Computed values

DFT (r2SCAN) predicts that HfZrRu2Te2 in #115 has an incompressibility of 154 GPa.
r2SCAN+rVV10 predicts that Sn2S3 in R-3m has an incompressibility of 36 GPa.
DFT (r2SCAN) gives La2MgO4 in #138 an incompressibility of 126 GPa.
r2SCAN+rVV10 predicts that Li3Hf3Ta2Co5Ge5 in R3m has an incompressibility of 169 GPa.
r2SCAN+rVV10 predicts that LiCdGa3As4 in #215 has an incompressibility of 65 GPa.
DFT (r2SCAN) gives KPt2Be2 in I4/mmm an incompressibility of 45 GPa.
DFT (r2SCAN) predicts that CuAgP4 in #14 has an incompressibility of 86 GPa.
DFT (r2SCAN) gives V2CO in R-3m an incompressibility of 246 GPa.
DFT (r2SCAN) gives TiNb3Al20 in #149 an incompressibility of 113 GPa.
DFT (r2SCAN) predicts that Pd3BH in #161 has an incompressibility of 158 GPa.
r2SCAN+rVV10 predicts that HgGaAsBr2 in #70 has an incompressibility of 32 GPa.
DFT (r2SCAN) predicts that CrGeO3 in #162 has an incompressibility of 135 GPa.